Computed values

compound; functional; shortest film–substrate distance [Å]; interface dipole potential step ΔV [eV]
MoP(10-10)/ZnF2(100), lattice match 4; r2SCAN+rVV10; 2.74; -1.13
MoC(10-10)/SnO(001), lattice match 2; r2SCAN+rVV10; 2.08; 1.63